TlCuHfSe₃ (space group Cmcm) by HSE06 hybrid DFT (remark: doubtful: it includes the strain energy of another functional's geometry) -> ΔE_f -0.99 eV atom⁻¹
In₂Al₂NAs₃ (space group Cm) by HSE06 hybrid DFT -> ΔE_f -0.30 eV atom⁻¹
In2AlGaN3P (space group Cm) by r2SCAN meta-GGA -> ΔE_f -0.36 eV atom⁻¹
Rb₂Ra₂S₃ (space group C2/m) by r2SCAN meta-GGA -> ΔE_f -1.75 eV atom⁻¹
Ni6GeAs (space group P4/mmm) by HSE06 hybrid DFT (remark: doubtful: it includes the strain energy of another functional's geometry) -> ΔE_f -0.20 eV atom⁻¹
Ti₂GaN (space group R3̄m) by BEEF-vdW -> ΔE_f -1.11 eV atom⁻¹
TaRuAl (space group Imma) by optPBE-vdW -> ΔE_f -0.35 eV atom⁻¹
Ac4Se3SCl4 (space group P-43m) by r2SCAN meta-GGA -> ΔE_f -2.61 eV atom⁻¹
Ti3S (space group R-3c) by r2SCAN meta-GGA -> ΔE_f -0.68 eV atom⁻¹
magnesium iron hexahydride (space group Fm3̄m) by DFT (PBEsol) -> ΔE_f -0.38 eV atom⁻¹ [measured: formation enthalpy -232.2 kJ/mol, or -0.2674 eV/atom]
K₂TiWN₄ (space group I4̄) by DFT (PBEsol) -> ΔE_f -0.86 eV atom⁻¹
Cs₂SrMgBi₂ (space group P4̄m2) by HSE06 hybrid DFT -> ΔE_f -0.68 eV atom⁻¹
yttrium fluoroselenide (space group P6₃mc) by r2SCAN meta-GGA -> ΔE_f -3.10 eV atom⁻¹
As₂Te₂Se (space group P2₁/m) by DFT (PBEsol) -> ΔE_f 0.02 eV atom⁻¹
AgAl (space group P4/mmm) by HSE06 hybrid DFT (remark: doubtful: it includes the strain energy of another functional's geometry) -> ΔE_f 0.01 eV atom⁻¹
Mo₂BP (space group P6₃/mmc) by OFR2 -> ΔE_f -0.42 eV atom⁻¹
ZnHg3Te4 (space group P-43m) by r2SCAN meta-GGA -> ΔE_f -0.28 eV atom⁻¹
Mg₂Ga (space group P4/nmm) by r2SCAN meta-GGA -> ΔE_f -0.11 eV atom⁻¹ [measured: Mg2Ga (P-62c): formation enthalpy -27.2 kJ/mol (derived from measured fusion and liquid mixing enthalpies, fusion and mixing calorimetry)]
AsSeCl (space group P3m1) by PBEsol+D3 -> ΔE_f -0.51 eV atom⁻¹
NaLuBi₂O₆ (space group R3) by DFT (PBEsol) -> ΔE_f -1.79 eV atom⁻¹
CsTlZrF₆ (space group P312) by WC (remark: doubtful: it includes the strain energy of another functional's geometry) -> ΔE_f -3.14 eV atom⁻¹
In₄GaAs₂Sb₃ (space group R3m) by r2SCAN meta-GGA -> ΔE_f -0.27 eV atom⁻¹
AuAlO₂ (space group Pna2₁) by r2SCAN meta-GGA -> ΔE_f -1.87 eV atom⁻¹
MgSnSbBi (space group R3m) by DFT (PBEsol) -> ΔE_f 0.03 eV atom⁻¹